Simulation summary

Compound	Symmetry	System	Theory	Remark	Specific surface energy [J m⁻²]
NbPtGe	P21/m	(010) surface, 7.8 Å film	MACE-MPA-0 (machine-learned potential)	-	1.69
La₃In₂Ga₂	C2/m, no. 12	(001) facet, 7.8 Å film	r²SCAN	-	0.86
AgCu₄Al₃	P3m1, no. 156	(112̄0) facet, 4.1 Å film	HSE06	doubtful: it includes the strain energy of another functional's geometry	1.17
La4Y4Sc	I4/mmm	(001) surface, 7.6 Å film	HSE06	doubtful: it includes the strain energy of another functional's geometry	0.87
K2TeBr4I2	C2/m	(001) surface, 12.9 Å film	r²SCAN+SOC	doubtful: it includes the strain energy of another functional's geometry	0.06
Zr₂TiNbN₄	P4mm, no. 99	(110) facet, 4.4 Å film	MACE-MPA-0 (machine-learned potential)	-	1.32
ZrCoSi	P4/nmm, no. 129	(100) facet, 5.6 Å film	MACE-MPA-0 (machine-learned potential)	-	2.39
Mg₃VRh₄	R3̄m, no. 166	(101̄0) facet, 3.7 Å film	r²SCAN	-	1.98
ThCd₂	P6/mmm, no. 191	(101̄1) facet, 8.0 Å film	r²SCAN	-	0.98
Li₄IrO₅	I4/m, no. 87	(001) facet, 7.8 Å film	r²SCAN	-	0.87
AgPSe	Pnma, no. 62	(100) facet, 18.4 Å film	LDA	doubtful: it includes the strain energy of another functional's geometry	0.33
thortveitite-type manganese(II) pyroarsenate	-	(110) facet, 5.2 Å film	r²SCAN	not the ground state	0.61
TaW₆	I4/mmm, no. 139	(100) facet, 7.9 Å film	HSE03	doubtful: it includes the strain energy of another functional's geometry	4.42
Nb₂WSi₂	P4/mbm, no. 127	(100) facet, 6.6 Å film	HSE12s	doubtful: it includes the strain energy of another functional's geometry	2.68
Rb2AgVSe4	Fddd	(100) surface, 5.9 Å film	r²SCAN	-	0.65
Mg₂Zn₃S₄Se	Cm, no. 8	(010) facet, 7.8 Å film	HSE06	-	0.49
CaAlF₆	Fm3̄m, no. 225	(001) facet, 12.1 Å film	SevenNet-0 (machine-learned potential)	-	0.21
MgIn₂P₂	P6₃/mmc, no. 194	(101̄0) facet, 13.6 Å film	MS0	doubtful: it includes the strain energy of another functional's geometry	1.14
Hf₄CuZn₃	P4/mmm, no. 123	(110) facet, 11.4 Å film	r²SCAN	-	1.91
VPd11	Cmmm	(010) surface, 5.8 Å film	MACE-MPA-0 (machine-learned potential)	-	1.48
ZrTiGe	P-62m	(10-10) surface, 6.1 Å film	r²SCAN	-	2.33
hafnium germanate	P2₁2₁2, no. 18	(001) facet, 11.0 Å film	MS0	doubtful: it includes the strain energy of another functional's geometry	2.88
HfWN	P3m1, no. 156	(112̄0) facet, 7.8 Å film	MS1	doubtful: it includes the strain energy of another functional's geometry	2.41
HfTiMoNi	F4̄3m, no. 216	(110) facet, 4.4 Å film	PBEsol	-	2.15
NbRuNiAl	F-43m	(110) surface, 4.3 Å film	r²SCAN	-	2.07
SnGeBi₂Se₅	Cm, no. 8	(010) facet, 5.8 Å film	PET-OMAD-S (machine-learned potential)	-	0.13
Cu₂P	Fm3̄m, no. 225	(111) facet, 12.5 Å film	MACE-MPA-0 (machine-learned potential)	-	0.58
FePtCu	Imm2, no. 44	(110) facet, 8.6 Å film	HISS	doubtful: it includes the strain energy of another functional's geometry	1.49
Ti2NbGe6	C222	(001) surface, 20.2 Å film	HSEsol	doubtful: it includes the strain energy of another functional's geometry	1.99
Y6Ga2Al	P-62m	(10-10) surface, 20.2 Å film	r²SCAN+SOC	-	1.00
Au₂GeSb	R3̄m, no. 166	(112̄0) facet, 5.9 Å film	SCAN+rVV10	doubtful: it includes the strain energy of another functional's geometry	0.86
BaSrPtO₃	C2/m, no. 12	(100) facet, 12.9 Å film	MACE-MPA-0 (machine-learned potential)	-	0.52